DFT results

otherwise H-covered Si(110), band of the twist of SiH2 bonded to two Si (mixed with the rock of SiH3 bonded to Si; one mode per cell) at the reacting site after the step Si2H6(g) → Si2H5* + H* (at two bonded surface atoms (bare Si and bare Si)), 1.3 nm² cell / PBEsol (remark: not checked against measurements; the product may have lower forms) / infrared intensity I⊥ (per cell, field perpendicular to the surface plane): 5.2 km/mol